## gas-phase dissociative ionization e⁻ + SbHMe2 → SbHMe⁺ + CH3 + 2 e⁻
CCSD(T)//ωB97X-D3(BJ) results
remark: not checked against measurements
thermochemical threshold at 0 K: 10.41 eV

## elementary step H2O* + I* → HI* + OH* on Ir(111)
optB88-vdW//rev-vdW-DF2 results
remark: the same calculation in rev-vdW-DF2 missed its lab check
Ea relative to separately adsorbed reactants: 2.00 eV